Calculated properties

r2SCAN meta-GGA predicts that Sc5NiPb3 (space group P6_3/mcm) has a volume per atom of 22.4 Å³/atom. DFT (PBEsol) predicts that a (0 0 1) slab of ZrMnSi2 (space group Immm) has a surface formation energy of 2.31 J m⁻². r2SCAN+rVV10, from the Fermi surface predicts that TiTeS (space group P3m1) has a mean plasma frequency of 1.69 eV. r2SCAN meta-GGA predicts that Mg2NiIr5B2 (space group P4/mbm) has a crystallographic density Dx of 14.33 g cm⁻³, an energy above the convex hull of competing phases of -22 meV/atom, a cohesive energy Ec of 6.04 eV/atom and a total DOS at the Fermi energy of 0.37 per eV per atom. r2SCAN meta-GGA predicts that Ca3Ge2P4 (space group P2_1/c) has an optical dielectric constant calculated with r2SCAN of 9.26. QSGW predicts that SrSb (space group P-62m) has a computed electronic band gap of 0.80 eV. r2SCAN meta-GGA gives Hf6PtSb2 (space group P-62m) a crystallographic density Dx of 13.16 g cm⁻³, an energy above the convex hull of competing phases of -46 meV/atom, a cohesive energy Ec of 6.13 eV/atom and a total DOS at the Fermi energy of 0.49 per eV per atom. r2SCAN meta-GGA predicts that CaGdO2 (space group R-3m) has a shear modulus μ of 82 GPa and a tensile modulus of 205 GPa.